compound	space group	functional	result
TaPd$_{6}$Pt intermetallic	I4/mmm	DFT (r2SCAN)	bulk modulus B$_{0}$ 206 GPa
hafnium tin fluoride HfSnF$_{6}$	P2/c	r²SCAN+rVV10	second-order elastic constant C$_{44}$ 19.2 GPa; second-order elastic constant C$_{55}$ 36.1 GPa; second-order elastic constant C$_{66}$ 30.7 GPa; second-order elastic constant C$_{15}$ -2.6 GPa; second-order elastic constant C$_{25}$ -0.2 GPa; second-order elastic constant C$_{35}$ -14.2 GPa
potassium lead chromium oxide K$_{2}$PbCr$_{2}$O$_{8}$	R$\bar{3}$m	DFT (r2SCAN)	bulk modulus B$_{0}$ 46 GPa
scandium ruthenium indium carbide Sc$_{2}$RuInC	P4/mmm	DFT (r2SCAN)	resistivity–mean free path product along the worst axis 14.0 ×10⁻¹⁶ Ω m²